DFT results

r²SCAN+rVV10 run on α-quartz SiO2(0001) with a geminal silanol density of 9.7 × 10^14 OH/cm², etch step (*O)2Si(OH)2 + HF(g) + NH3(g) → (*O)2SiF(OH) + H2O(g) + NH3(g) (HF replacing OH, with NH3 as the proton's relay), 1.44 nm^2 surface supercell (remark: not checked against measurements; a proton is already shared or passed in the adsorbed state) finished: E_ads of both molecules together before reaction (negative if bound) = -1.43 eV